| crystal | symmetry | system | functional | remark | result | experimental value |
|---|---|---|---|---|---|---|
| O3 Sr1 Ti1 | Amm2, orthorhombic | uniaxially strained by +1.6% along [100] | PBEsol | doubtful: the cell may not be fully relaxed | mean electronic dielectric constant ε_∞ 6.312 | unstrained O3 Sr1 Ti1 (Pm-3m): electronic permittivity = 6.1 (from refractive index squared) |
| CrAsO4 | Pnma | - | PBE+U | - | lattice parameter a 9.132 Å; b 6.432 Å; unit cell dimension c 4.867 Å | - |
| Ca1 Co2 O6 Zr1 | R32, rhombohedral | under 3 GPa | PBEsol | - | lattice parameter a 5.255 Å; unit cell dimension c 11.89 Å; volumetric mass density 6.045 g/cc; mean nearest-neighbour (NN) spacing 1.928 Å; smallest first-neighbour distance of cobalt 1.870 Å; longest Co bond length in the first coordination shell 1.897 Å | - |
| K1 P1 Sn1 | P6₃mc, hexagonal | - | r2SCAN | - | bulk modulus 32 GPa | - |
| monoclinic ZrO2 | P21/c | +1% uniaxial strain along [010] | SevenNet-l3i5+D3(BJ) (machine-learned potential) | - | strain energy 0.886 meV per atom; tension-positive uniaxial stress 2.424 GPa | - |
| K3 Nb2 O9 Ta1 | Amm2, orthorhombic | (100) biaxial strain, ε_∥ = +4.5%, ε_⊥ = 0 | PBE0@PBE | - | theoretical E_gap 5.13 eV | - |
| B6 Dy4 Ho1 V2 | R3̄m, rhombohedral | - | PBE | 4f levels left out | theoretical gap between occupied and unoccupied bands at the sampled k-points (may overestimate the band gap, reported as 0 below 0.1 eV) 0.00 eV | - |
| Cs2 Pt3 S2 Se2 | Fmm2, orthorhombic | uniaxially strained by +1.5% along [100] | PBEsol | - | longest Pt bond length in the first coordination shell 2.465 Å; average transverse strain -0.549 % | - |